DFT results

compound & space group & system & functional & remark & result \\
\hline
RhGeS$_{3}$ & No. 12 & - & r2SCAN+rVV10 & - & formation energy from the elements -0.43 eV atom⁻¹ \\
β-beryllium oxide & - & point defect Va$_\text{Be}$ & r2SCAN with HSE06 band edges & - & (-/2-) defect level above the top of the valence band 3.42 eV; (-/2-) defect level below the bottom of the conduction band 5.72 eV \\
Ba$_{3}$IrO$_{6}$(001) surface & No. 12 & terminated by a half layer of Ba, with O beneath & r2SCAN & - & E$_{surf}$ 0.80 J/m2 \\
PtP$_{2}$S$_{6}$ & No. 5 & point defect O$_\text{S}$, 4c position, (x, y, z) = (0.24, -0.0, 0.76) & r2SCAN+rVV10 with HSE06 band edges & - & emission linewidth at 300 K for hole capture by the -1 charge state 0.38 eV \\
BaNb$_{8}$O$_{14}$(100) surface & No. 55 & terminated by 3 O, with O beneath, from the bulk band edges & r2SCAN & - & CBM depth below vacuum 5.18 eV \\
Pb$_{x}$Cd$_{1-x}$Te (x = 0.629) & No. 225 & random alloy & r2SCAN+rVV10 & The semilocal gap was 0.11 eV narrower at other k-points than at the end members' valleys, so the gap is too wide by about that & mixing enthalpy 8.5 meV per atom; regular-solution interaction parameter 0.072 eV per shared site; density ρ 7.86 g/cc; relative volume deviation from Vegard's law 0.0 % \\
zinc aluminum telluride(110) surface & No. 82 & terminated by a half layer of AlTe$_{2}$, with Te beneath & r2SCAN+rVV10 & - & avg. surface energy γ$_{s}$ 0.61 J/m2; E$_{SS}$ − E$_{V}$ (filled surface states) 0.59 eV; half the trace of the mean surface stress tensor (tensile positive) 0.1 N/m \\
HfO2 & Pca21 & Al on Hf's site next to Mg on Hf's site & HSE06 & the host may rearrange around Al_Hf–Mg_Hf(-1) & (-/3-) defect level above the top of the valence band 1.81 eV; (-/3-) defect level below the bottom of the conduction band 4.28 eV \\
Mg$_{2}$Ge$_{3}$O$_{8}$(110) surface & No. 12 & O-terminated, with O and Mg beneath & r2SCAN & - & E$_{surf}$ 1.37 J/m2 \\
silicon & - & (Pt$_\text{Si}$ + Te$_\text{Si}$) complex & r2SCAN & at or just beyond a band edge in HSE06 & (0/-) defect level above the top of the valence band 0.90 eV \\
Gd2RuO6 & C2/c & - & r2SCAN & - & theoretical energy gap 0.98 eV \\
ordered AlSb$_{0.5}$As$_{0.5}$(100) surface & No. 115 & AlSb-terminated, with AlAs beneath, from the bulk band edges & HSE06 & - & VBM depth below vacuum 5.43 eV \\
1T-titanium diselenide & No. 164 & dilute Al solute & r2SCAN+rVV10 & it replaces Ti; with a chemical potential of -3.91 eV for the replaced atom & impurity solution energy relative to its pure element -1.97 eV \\
MoSi2-type TaNi$_{2}$ & - & neutral point defect Va$_\text{Ni}$, Ni-rich chemical potentials & r2SCAN & - & formation enthalpy 1.93 eV \\
Cs$_{2}$LiAl$_{3}$F$_{12}$ & No. 166 & point defect Va$_\text{F}$, Wyckoff site 18h, x = 0.14, y = 0.86, z = 0.93, growth conditions giving the lowest defect formation energy & r2SCAN with HSE06 band edges & - & formation energy in the +1 charge state with the Fermi level at the valence band maximum -5.69 eV; formation energy in the 0 charge state with the Fermi level at the valence band maximum 1.72 eV; formation energy in the -1 charge state with the Fermi level at the valence band maximum 10.10 eV \\
Sc$_{3}$CuO(110) surface & No. 127 & Sc$_{2}$Cu$_{2}$-terminated, with Sc beneath & r2SCAN & - & workfunction 3.10 eV \\